With r²SCAN, we obtain for BaPdCu2 (space group R3m) an imaginary dielectric function ε_2 (interband only) at 3 eV of 6.8 and an imaginary dielectric function ε_2 (interband only) at 5 eV of 4.5. With r²SCAN, we obtain for Al1 Fe1 Mn1 (space group P4/nmm) a mean Bader charge on manganese atoms of -0.15 e, a mean Bader charge on iron atoms of -0.66 e and a mean Bader charge on aluminum atoms of 0.81 e. With r²SCAN, we obtain for Mo3 Ti1 V4 (space group P4/mmm) a bulk elastic modulus of 189 GPa. Calculations on LaNiIn3 (space group I4mm) with r²SCAN yield a principal component of the electric field gradient at the lanthanum site of 5.94 ×10²¹ V/m², a η of the EFG at La of 0.00, a La quadrupolar coupling magnitude of 29.6 MHz, a frequency of the uppermost La NQR line of 6.34 MHz, a principal component of the electric field gradient at the nickel site of 0.36 ×10²¹ V/m² and a η of the EFG at Ni of 0.00. With r²SCAN, we obtain for PuCm2O6 (space group P-3m1) an electronic density of states N(E_F) with SO coupling of 0.39 per eV per atom. Calculations on Br1 C2 N2 Ni1 Rb1 (space group I4/mmm) with r²SCAN yield a calculated bandgap energy of 1.81 eV. Calculations on alluaudite-type NaCu4(AsO4)3 with r2SCAN+U yield a number of electrons in occupied 3d states per Cu atom of 9.2, an occupied Cu 3d band center relative to the valence band maximum of -3.14 eV, a number of electrons in occupied 4s states per As atom of 0.5, an occupied As 4s band center relative to the valence band maximum of -8.91 eV, a number of electrons in occupied 4p states per As atom of 1.2 and an occupied As 4p band center relative to the valence band maximum of -5.00 eV. With r²SCAN, we obtain for La6FeGe2 (space group P-62m) a largest local spin moment inside an integration sphere of 2.70 Bohr magnetons. Calculations on C1 Hf3 Zn3 (space group Fd-3m) with r²SCAN yield an average volume per atom of 15.6 Å³ per atom. With r²SCAN, we obtain for Ba3 Ge2 O8 Zn1 (space group P-3m1) a bulk elastic modulus of 97 GPa. Calculations on Ni2 Pt1 Si1 (space group I4/mcm) with r²SCAN yield a small-sphere absorption in water over the 400–700 nm range of 14 μm²/μm³ and a small-sphere absorption in water over the 700–1350 nm range of 3.6 μm²/μm³. With r²SCAN, we obtain for Ga4 Ir1 Sr1 (space group Cmcm) a principal component of the electric field gradient at the strontium site of 3.96 ×10²¹ V/m², a η of the EFG at Sr of 0.01, a Sr quadrupolar coupling magnitude of 29.2 MHz and a frequency of the uppermost Sr NQR line of 4.87 MHz. With r²SCAN, we obtain for Cr2 Rh5 (space group C2/c) an average QTAIM atomic volume of Cr of 9.9 Å³ and an average QTAIM atomic volume of Rh of 15.0 Å³. Calculations on Ge1 P2 Sc4 (space group Cmcm) with r²SCAN yield a ΔE_f of -1.27 eV atom⁻¹. Calculations on C13H13N5O6 (space group P-1) with r2SCAN+rVV10 yield an average volume per atom of 9.4 Å³ per atom. With r2SCAN+U, we obtain for Cr2 Ni1 O6 Ti1 (space group R3) a conduction-band effective mass of 6.20 m0. With r²SCAN, we obtain for Eu3 F10 Rb1 (space group Fm-3m) a single-crystal elastic constant C11 of 136 GPa, a single-crystal elastic constant C12 of 62.9 GPa and a single-crystal elastic constant C44 of 43.2 GPa. Calculations on RhIrPt2 (space group I-4m2) with r²SCAN yield an imaginary dielectric function ε_2 (interband only) at 3 eV of 14 and an imaginary dielectric function ε_2 (interband only) at 5 eV of 4.0. With r²SCAN, we obtain for C1 Ir2 Rh4 Sc2 (space group I4/mmm) a d_NN(Ir–C) of 2.02 angstrom, a d_NN(Rh–C) of 2.05 angstrom and a d_NN(Sc–Rh) of 2.81 angstrom. Calculations on Co1 Sc2 Zn1 (space group P4/mmm) with r²SCAN yield an imaginary dielectric function ε_2 (interband only) at 0.5 eV of 40, an imaginary dielectric function ε_2 (interband only) at 0.75 eV of 40, an imaginary dielectric function ε_2 (interband only) at 1 eV of 19, an imaginary dielectric function ε_2 (interband only) at 1.25 eV of 14, an imaginary dielectric function ε_2 (interband only) at 1.5 eV of 13 and an imaginary dielectric function ε_2 (interband only) at 2 eV of 13. Calculations on Co1 Fe4 (space group C2/m) with r²SCAN yield a bandwidth of hyperbolic dispersion of 0.00 eV and an interband ε_2 averaged over 800–2500 nm of 27. Calculations on Bi3 In1 Se6 (space group R3m) with r2SCAN+rVV10 shifted to the HSE06 gap yield a RI (long-wavelength limit) of 3.84, an electronic dielectric constant of 14.8, a real refractive index (589 nm) of 5.13, a long-wavelength refractive-index anisotropy of 0.092, a birefringence at a wavelength of 589 nm of 1.064 and a direct optical absorption onset E_onset at 1 μm⁻¹ of 1.47 eV. With r²SCAN, we obtain for Ag1 Pt1 Sb1 (space group F-43m) a plasma energy of 6.82 eV, a Fermi-surface rms average of v_F of 9.01 ×10⁵ m/s and a product of electrical resistivity ρ and carrier mean free path λ of 9.61 ×10⁻¹⁶ Ω m². With r2SCAN+U, we obtain for Br4 F1 Pu2 (space group R-3m) a Pu 6d PDOS at E_F (states/eV/Pu atom) of 0.021, a Pu 5f PDOS at E_F (states/eV/Pu atom) of 4.58, a Br 4p PDOS at E_F (states/eV/Br atom) of 0.047 and a F 2p PDOS at E_F (states/eV/F atom) of 0.021.